crystal  space group  theory  RI (long-wavelength limit)  electronic dielectric constant  n at 589 nm  optical anisotropy Δn in the long-wavelength limit  birefringence at a wavelength of 589 nm  direct-transition absorption onset at α = 1 × 10⁴ cm⁻¹ [eV]
Mo3Te2Se4  P3m1  r2SCAN+rVV10 shifted to the HSE06 gap  3.71  13.8  4.27  0.853  0.998  1.50